{"formula": "amorphous ternary oxide containing indium and zinc in a mole ratio of 1 to 2", "case": "Zn atom (bonded to 4 O; 3.34 Å from the defect) at interstitial H (charge -1; as H on metal; nearest metals Zn at 1.7 Å, Zn at 2.0 Å, In at 2.0 Å, In at 2.8 Å and Zn at 3.3 Å)", "xc": "r²SCAN", "remark": "such values missed their lab check; a learned potential made the glass; it may ionize in a larger cell; usually not the lowest form at this charge", "⁶⁷Zn quadrupole coupling C_Q (eQV_zz/h) [MHz]": 13.1, "EFG tensor asymmetry": 0.88}
{"formula": "pristine Mo(110) slab", "case": "band of the C-H stretch of CH bonded to two C and Co (the higher in wavenumber of 2 such; 3 modes per cell) at the reacting site after the step CoCp(CO)2 → Co(C5H5)(CO)* + CO*, computational cell 1.1 nm² in area", "xc": "PBEsol", "remark": "the product may have lower forms", "mean bond length ⟨r⟩ of the stretching bonds [Å]": 1.091}
{"formula": "(0001) surface of β-Si₃N₄ bearing 6.0 NH₂ and 6.0 NH per square nanometer", "case": "band of the symmetric N-H stretch of hydrogen-bonded NH2 bonded to Ru and Si (one mode per cell) at the reacting site after the step Ru(dmbd)(CO)3 → Ru(dmbd)(CO)2* + CO (dmbd = 2,3-dimethylbutadiene), computational cell 1.5 nm² in area", "xc": "r²SCAN+rVV10", "remark": "not checked against measurements; the product may have lower forms", "per-cell infrared absorption intensity for light polarized normal to the surface [km/mol]": 13}
{"formula": "amorphous ternary oxide containing gallium and zinc in a mole ratio of 1 to 2", "case": "O atom (bonded to 2 Ga and 2 Zn; 3.26 Å from the defect) at interstitial H (charge -1; as a hydroxyl; nearest metals Ga at 2.4 Å, Ga at 2.6 Å, Zn at 2.6 Å, Zn at 2.8 Å and Zn at 3.0 Å)", "xc": "r²SCAN", "remark": "not checked against measurements; a learned potential made the glass; metals trap two of the electrons, and in HSE06 such forms are almost never as stable as charge +1; without the cell's charged background, about 0.2 eV higher per unit of positive charge; with the core hole its sign may differ", "initial-state contribution to the O 1s binding energy shift from the average over O atoms in the defect-free film [eV]": 0.12, "initial-state chemical shift of the O 1s XPS binding energy from the same atom's defect-free value [eV]": 0.05}
{"formula": "cleavage of hydrogen from surface-bound AlHF₂, with AlF₂ and H both staying adsorbed, on Ni₂Al₃(10-11) terminated by aluminum", "xc": "harmonic transition-state theory on r²SCAN+rVV10//rev-vdW-DF2", "remark": "the same calculation in rev-vdW-DF2 missed its lab check on barriers", "log10 k_fwd (s⁻¹) at 200 °C": 7.3, "log10 k_fwd (s⁻¹) at 300 °C": 8.3, "log10 k_fwd (s⁻¹) at 400 °C": 9.1, "300 °C reverse rate constant per site at unit coverages, log10(k/s⁻¹)": 10.5, "log₁₀ of the surface reaction probability per collision from the gas phase at 300 °C": 0.0}
{"formula": "c-indium(III) oxide", "case": "Rh substituting for In (Rh_In), indium site having 6 oxygen neighbours, mean distance 2.18 Å, excess of spin-up over spin-down worth 1 μB at charge +1 and 0 μB at charge 0", "xc": "r²SCAN + one-dimensional multiphonon theory with HSE06 coupling", "remark": "the host also self-traps holes; such values missed their lab check badly, and real capture can be far faster", "hole trapping cross-section at 300 K, direct multiphonon mechanism, trap charge 0 before capture [cm²]": 1.4e-16}
{"formula": "glassy Ga₂O₃", "case": "Ga atom (neighbours O at 1.86, 1.88, 1.88 and 1.90 Å; nearest metal Ga at 2.89 Å; 4.12 Å from the defect) at an O vacancy with one H 2.1 Å away (charge 0; as H on metal; the missing O was bonded to 2 Ga; the metals nearest to the vacant site are Ga at 1.2 Å, Ga at 2.2 Å, Ga at 3.2 Å, Ga at 3.5 Å and Ga at 3.5 Å)", "xc": "HSE06 on r²SCAN geometries", "remark": "not checked against measurements; a learned potential made the glass; this method's Ga and In couplings were 30 to 70% too small in two measured radicals; the isotropic part lacks core polarization; this form is never the stable one in HSE06", "A_iso(⁶⁹Ga) [MHz]": 86.0, "principal ⁶⁹Ga hyperfine coupling constant of smallest magnitude [MHz]": 83.0, "gallium-69 principal hyperfine parameter A of intermediate magnitude [MHz]": 83.0, "⁶⁹Ga HFC tensor principal value of greatest magnitude [MHz]": 91.0}
{"formula": "aqueous cleavage of the Si-N bond of Si(OSiH3)3-NHSiH3 (a cluster model of silicon oxynitride) by HO2⁻ (keeping its O-O bond)", "case": "associative pathway, 3 additional explicit waters, etchant concentration 1 mol/L", "xc": "r²SCAN-D4/SMD//B3LYP-D4", "remark": "this method missed its lab check; ωB97M-V's Si-N barriers are far below those from measured etch rates", "ΔG‡(25 °C, largest rise from reactants or any earlier minimum) [kJ mol⁻¹]": 25.9, "log10 of the per-bond transition state theory rate in s⁻¹ at 25 °C in 1 M etchant": 8.3}
{"formula": "[ReO₃(C₂HO₄)(H₂O)₂](aq)", "case": "octahedral, singlet, ligand bound by 1 carboxyl O, protonated at carboxyl O; ligand, in any protonation state: oxalate", "xc": "B3LYP-D4/C-PCM with 12 explicit outer waters", "remark": "a species may have a lower form", "Re–O(ligand carboxyl) bond distance (mean) [Å]": 2.137, "average Re–O(oxo) bond length [Å]": 1.717, "average Re–O distance to the coordinated water molecules [Å]": 2.205, "number of H-bonds donated by the solute to the outer waters": 4, "number of H-bonds accepted from outer-shell waters": 3}
{"formula": "alpha-aluminum oxide", "case": "Zn–Ga defect pair (Zn_Al–Ga_Al), charge 0, spin 1/2, about C1 symmetry, nucleus: O with 2 Al at 1.81 to 1.89 Å, 1 Zn at 1.91 Å and 1 Ga at 2.01 Å, 4.1 Å from the atom with the most spin", "xc": "r²SCAN on HSE06 geometries", "remark": "HSE06, which gave the structure, may spread the hole too far", "quadrupolar coupling constant χ of oxygen-17 [MHz]": 2.58, "Voronoi atomic spin population ρ [electrons]": 0.089}
{"formula": "the gas-phase ion-pair formation e⁻ + SiI(NMe2)2 → SiI(NMe2)⁻ + NMe2⁺ (rearranged) + e⁻", "xc": "ωB97M-V//ωB97X-D3(BJ)", "remark": "not checked against measurements", "minimum energy thermochemically required for the reaction at 0 K [eV]": 7.04}
{"formula": "α-cristobalite SiO₂(101) slab terminated by 4.9 single Si–OH groups per nm² of surface", "case": "etch step (*O)2HfF2 + HF(g) + H2O(g) → (*O)HfF3 + *OH + H2O(g) (HF breaking the Hf-O back bond, with H2O as the proton's relay; once the site has reacted with 1 HF; Hf in place of the reacting Si atom; the site also has a dative bond to *OH), simulation box with 1.63 nm² in-plane area", "xc": "r²SCAN+rVV10", "remark": "the path runs on past a lower adduct", "ZPE(separated products) − ZPE(separated reactants) [eV]": 0.11}
{"formula": "antipolar o-Hf₀.₅Zr₀.₅O₂ (Pbca) with 3.12% Ba cation substitution compensated by 1.56% vacancies on the O sublattice", "case": "in-plane lattice fixed to the polar phase's (001) plane at 0% biaxial strain, most stable orientation of this phase, one Zr₁₆Hf₁₅BaO₆₃ special quasirandom structure", "xc": "r²SCAN", "remark": "not checked against measurements", "energy relative to the polar o-phase (Pca2_1) film [meV per formula unit]": -13.4}
{"formula": "borophosphosilicate glass with three B and two P to 14 Si (modelled as Si28B6P4O75)", "case": "reaction B-O + HBr → B-Br + H-O of one molecule with one B-O bond, at one 1.35 Å bond picked for a low product, with the attacked B bonded to 3 O, and the leaving O to 1 B and 1 Si at an angle of 134° to the bond", "xc": "PBE0-D3(BJ) on r²SCAN+rVV10 geometries", "remark": "the same calculation in r2SCAN+rVV10 missed its lab check on reaction energies; the glass is a bond-switching model; the attacked bond doesn't fully break", "E(product) − E(empty glass) − E(free molecule) [eV]": -0.36}
{"formula": "(-111) face of monoclinic-phase HfO₂ hydroxylated to 2.3 terminal and 2.3 bridging OH nm⁻² with 2.3 coadsorbed H₂O nm⁻²", "case": "Hf atom (bonded to 4 N, and to O of the surface) of intact adsorbed Hf(NEtMe)4, coverage = 0.76/nm2", "xc": "PBEsol ΔSCF on r²SCAN+rVV10 geometries", "remark": "its lab check passed, but had no case like this; its calibration, in a metal, may not carry over; at best metastable, as a reacted form is lower; a bond of the surface opens; less sure for a transition metal in a compound", "Hf 4f7/2 binding energy (referenced to the vacuum level of the adsorbate-free surface, calibrated to one measured line) [eV]": 19.84}
{"formula": "Rh(CH₂CHCH₂)₃ on O-precovered Rh(211) (7.9 O/nm²)", "case": "slab area 1.78 × 10⁻¹⁴ cm² per cell", "xc": "optB88-vdW//rev-vdW-DF2", "remark": "the same calculation in rev-vdW-DF2 missed its lab check on clean surfaces", "adsorption energy, with more negative values meaning stronger binding [eV]": -1.98}
{"formula": "diamond (carbon)", "case": "substitutional Cl (Cl_C), overall spin moment 3 μB when the defect charge is 0, 2 μB when it is -1", "xc": "DD-r²SCAN", "remark": "the spin is unsure; such values missed their lab check", "vertical emission energy for radiative capture of an electron by the defect in charge state 0 [eV]": 0.92, "vertical absorption energy for exciting an electron from the defect at charge -1 to the conduction band [eV]": 1.83, "classical (Franck-Condon) emission energy for radiative hole capture at charge -1 [eV]": 3.76, "optical ionization energy (vertical) for hole detrapping from charge 0 [eV]": 4.66}
{"formula": "HZO", "sg": "P2₁", "case": "Li interstitial defect (Liᵢ), atomically ordered alloy", "xc": "r²SCAN", "QTAIM charge of the Li atom with the defect in the +1 charge state [e]": 0.86}
{"formula": "amorphous In-Ga-Zn-O (In:Ga:Zn = 1:2:1)", "case": "O atom (bonded to 1 In and 2 Ga; 3.63 Å from the defect) at an O vacancy holding two H (charge 0; as two H on metals; the missing O was bonded to 1 In, 1 Ga and 1 Zn; nearest metals Zn at 1.8 Å, Ga at 2.1 Å, In at 2.6 Å, Ga at 3.1 Å and Ga at 3.2 Å)", "xc": "r²SCAN", "remark": "such values missed their lab check; a learned potential made the glass", "oxygen-17 quadrupolar coupling C_Q [MHz]": -3.39, "EFG tensor asymmetry": 0.83}
{"formula": "(0001) face of wurtzite-structure ZnO after hydroxylation, carrying 5.6 OH bridges per nm²", "case": "O atom (in HO2; bonded to H and O, and to Zn of the surface; donating an H bond to O) of the adsorbed product of the step OH* + H2O2 → OOH* + H2O, coverage = 0.92/nm2", "xc": "HSE06 ΔSCF on r²SCAN+rVV10 geometries", "remark": "the slab has an unscreened polarization field; the slab's own field lowers the top's lines by roughly 0.2 eV against the substrate's; the product may have lower forms; less sure, as electrons probably drifted into a level that the hole pulls down", "O 1s binding energy (referenced to the vacuum level of the adsorbate-free surface, calibrated to one measured line) [eV]": 535.71, "ΔBE(O 1s) vs. the substrate peak [eV]": 2.60}
{"formula": "hydroxylated MgO(111) substrate with 13.1 × 10¹⁴ bridging OH groups/cm²", "case": "Ti atom (in Cl3Ti; bonded to 3 Cl, and to 3 O of the surface) of the adsorbed product of the step O-H* + TiCl4 → O-TiCl3* + HCl, coverage = 1.09/nm2", "xc": "HSE06 ΔSCF on r²SCAN+rVV10 geometries", "remark": "its lab check passed, but had no case like this; its calibration, in a metal, may not carry over; the product may have lower forms; less sure, as electrons probably drifted into a level that the hole pulls down; less sure for a transition metal in a compound", "Ti 2p3/2 binding energy (referenced to the vacuum level of the adsorbate-free surface, calibrated to one measured line) [eV]": 460.54}
{"formula": "interstitial H in amorphous Sn-Zn-O with an Sn/Zn atomic ratio of 1/1", "case": "realization no. 2 of the 155-atom cell", "xc": "DD-PBE0 + transition-state theory with r²SCAN prefactors", "remark": "a learned potential made the glass; the activation energy is too high, to judge by measurements on In-Ga-Zn oxides", "E_a of defect diffusion in charge state +1, 100–400 °C [eV]": 1.11, "common logarithm of the pre-exponential diffusion constant D₀ in cm² s⁻¹, charge state +1, 100 to 400 °C": -2.2}
{"formula": "amorphous ternary oxide containing indium and gallium in a mole ratio of 1 to 5", "case": "Ga atom (bonded to 5 O; 3.63 Å from the defect) at interstitial H (charge +1; as a hydroxyl; nearest metals Ga at 2.4 Å, Ga at 2.6 Å, Ga at 2.7 Å, In at 2.8 Å and In at 2.9 Å)", "xc": "HSE06 on r²SCAN geometries", "remark": "such values missed their lab check; a learned potential made the glass", "⁷¹Ga C_Q [MHz]": 9.1}
{"formula": "bare In₀.₅Ga₀.₅As(110) slab", "case": "recoil ejection of Ga from the surface, Ga sitting 0.84 Å below the top atom, 3-fold coordinated to substrate As, one run after a 6.373 eV kick straight out along the normal, lateral cell area 1.46 nm², 0 K", "xc": "r²SCAN molecular dynamics", "net potential-energy increase ΔE_p after 13.94 fs [eV]": 0.71, "net potential-energy increase ΔE_p after 25.76 fs [eV]": 1.64, "net potential-energy increase ΔE_p after 41.8 fs [eV]": 2.58, "net potential-energy increase ΔE_p after 59.58 fs [eV]": 2.89, "net potential-energy increase ΔE_p after 75.15 fs [eV]": 3.23, "net potential-energy increase ΔE_p after 95.26 fs [eV]": 3.75}